Crystal, Case, Theory, Remark, Result
5-layer stack of MoS2 in AbA BcB AbA BcB CbC stacking, "site letters run upward through the stack, cations lowercase and anions uppercase", DFT (LDA), not checked against measurements; the LDA lacks long-range dispersion, interlayer binding energy per interface 12.66 meV/Å^2
o-phase Hf0.5Zr0.5O2(100) on an amorphous SiO2 layer, O atom (bonded to 2 Hf at 2.08 to 2.23 Å and 2 Zr at 2.14 to 2.27 Å; 2.6 Å from the defect's centre; 5.1 Å into the orthorhombic Hf0.5Zr0.5O2 from the interface) at an O vacancy (charge +2; 5.7 Å into the orthorhombic Hf0.5Zr0.5O2 from the interface) in a stack, HSE06 ΔSCF, atoms' shifts narrowly missed their lab check; one small model of the interface; the alloy is an ordered stand-in; atoms move off their sites; the defect has rebonded away from its first site, core-level O 1s binding-energy shift (relative to the mean line inside the orthorhombic Hf0.5Zr0.5O2 without the defect) 0.51 eV